Computed values

formula & space group & functional & remark & result \\
\hline
orthorhombic ScCoIn2 & #63 & DFT-r2SCAN & - & density ρ 7.25 g cm⁻³; ΔE vs. competing phases 87 meV atom⁻¹; cohesive energy Ec 3.65 eV atom⁻¹; N(EF) 0.34 per eV per atom \\
rhombohedral Rb2PbSnO3 & #160 & DFT-HSE06 & - & theoretical lowest direct bandgap 1.89 eV \\
orthorhombic Cu2ZnGa2S5 & #20 & DFT-r2SCAN & - & density ρ 4.35 g cm⁻³; ΔE vs. competing phases 2 meV atom⁻¹; cohesive energy Ec 3.74 eV atom⁻¹ \\
hexagonal TaMo2N3 & #187 & DFT-PBE & - & mean atomic volume 10.4 Å3/atom \\
Fr2PdBr2Cl2 & Cmmm & r2SCAN+rVV10 & - & magnetization M 0.00 μB/atom \\
tetragonal ThReSi & #109 & DFT-r2SCAN & - & density ρ 11.58 g cm⁻³; N(EF) 0.952 per eV per atom \\
triclinic CsYHfO4 & #2 & DFT-r2SCAN & - & theoretical bandgap energy 4.49 eV \\
tetragonal YAlC & #129 & DFT-r2SCAN & - & theoretical bandgap energy 0.00 eV \\
monoclinic BaLuF5 & #15 & DFT-PBE & - & theoretical bandgap energy 7.00 eV \\
tetragonal MgHf3Re2 & #123 & DFT-r2SCAN & - & density ρ 13.50 g cm⁻³; ΔE vs. competing phases -11 meV atom⁻¹; cohesive energy Ec 6.24 eV atom⁻¹; N(EF) 0.52 per eV per atom \\
BaLa2PtO5 & P4/mbm & DFT-HSE06 & - & theoretical bandgap energy 3.66 eV \\
monoclinic ordered Cs0.5K0.5PtTe2 & #8 & r2SCAN+rVV10 & - & formation enthalpy -0.69 eV atom⁻¹ \\
trigonal La2Cd3As4 & #156 & DFT-r2SCAN & - & mean atomic volume 27.2 Å3/atom \\
tetragonal PrMn2Si2 & #139 & DFT-r2SCAN & 4f moments left out & magnetization M 0.00 μB/atom \\
Ba2Hg & P4/mmm & DFT-r2SCAN & - & formation enthalpy -0.41 eV atom⁻¹ \\
Fe(HF2)F2 & Cc & a study of an altermagnet's splitting in HSE06 (with r2SCAN+U's k-mesh correction) & from a coarse k-mesh & average altermagnetic spin splitting (HSE06) 0.043 eV \\